Computed values

At the r2SCAN level, bütschliite C₂CaK₂O₆ shows a K root mean square displacement (1D RMSD) at 0 K of 0.061 Å, a Ca root mean square displacement (1D RMSD) at 0 K of 0.048 Å, a C root mean square displacement (1D RMSD) at 0 K of 0.054 Å and an O root mean square displacement (1D RMSD) at 0 K of 0.068 Å. At the r2SCAN+rVV10 level, AgP₂ScSe₆ (P3̄1c, trigonal) shows an Ag root mean square displacement (1D RMSD) at 0 K of 0.069 Å, a Sc root mean square displacement (1D RMSD) at 0 K of 0.050 Å, a P root mean square displacement (1D RMSD) at 0 K of 0.047 Å and a Se root mean square displacement (1D RMSD) at 0 K of 0.046 Å. According to r2SCAN, C₄Nb₂Ti₃ (C2/m, monoclinic) has a Ti root mean square displacement (1D RMSD) at 0 K of 0.036 Å, a Nb root mean square displacement (1D RMSD) at 0 K of 0.031 Å and a C root mean square displacement (1D RMSD) at 0 K of 0.050 Å. According to r2SCAN, F₂K₂O₅P₂ (C2/c, monoclinic) has a K root mean square displacement (1D RMSD) at 0 K of 0.064 Å, a P root mean square displacement (1D RMSD) at 0 K of 0.051 Å, an O root mean square displacement (1D RMSD) at 0 K of 0.072 Å and a F root mean square displacement (1D RMSD) at 0 K of 0.077 Å. According to r2SCAN+rVV10, CsLuSe₂ (R3̄m, rhombohedral) has a Cs root mean square displacement (1D RMSD) at 0 K of 0.046 Å, a Lu root mean square displacement (1D RMSD) at 0 K of 0.035 Å and a Se root mean square displacement (1D RMSD) at 0 K of 0.042 Å. According to r2SCAN, Ca₂O₆SnZr (R3, rhombohedral) has a Ca root mean square displacement (1D RMSD) at 0 K of 0.048 Å, a Zr root mean square displacement (1D RMSD) at 0 K of 0.032 Å, a Sn root mean square displacement (1D RMSD) at 0 K of 0.029 Å and an O root mean square displacement (1D RMSD) at 0 K of 0.057 Å. According to r2SCAN, CeRu4P12 (Im-3) has a Ce root mean square displacement (1D RMSD) at 0 K of 0.038 Å, a Ru root mean square displacement (1D RMSD) at 0 K of 0.029 Å and a P root mean square displacement (1D RMSD) at 0 K of 0.043 Å. At the r2SCAN+U level, Ba2YWO6 (P42/m) shows a Ba root mean square displacement (1D RMSD) at 0 K of 0.038 Å, an Y root mean square displacement (1D RMSD) at 0 K of 0.033 Å, a W root mean square displacement (1D RMSD) at 0 K of 0.026 Å and an O root mean square displacement (1D RMSD) at 0 K of 0.064 Å.